formula, space group, case, functional, d_min(H-Rh) [angstrom], distance from H to the nearest ideal Rh lattice site [angstrom]
rhodium aluminide, Pm-3m, "hydrogen interstitial (H_i), most stable site, H next to 2 Rh", r2SCAN, 1.64, 1.49